{"formula": "the reaction Mo(CH2CHCH2)Cp(CO)2* → Mo(CH2CHCH2)(CO)2* + (Cp)* on Mo(110) precovered with 2.9 CH2CHCH2 per nm²", "case": "1.75 nm² cell", "xc": "rev-vdW-DF2", "remark": "this method missed its lab check on clean surfaces' barriers; the layer rearranges into a higher form than its reference, and a lower one may exist; an adsorbed state may be short-lived; the search may have missed a lower arrangement of the layer; a lower path may have been missed; only an estimate, as no saddle converged; DFT didn't follow the whole path", "activation barrier from the adsorbed reactant [eV]": 2.93}
{"formula": "the reaction BF* → B* + F* on Ru(0001)", "xc": "r2SCAN+rVV10//rev-vdW-DF2", "remark": "the same calculation in rev-vdW-DF2 missed its lab check", "activation barrier from the adsorbed reactant [eV]": 1.96}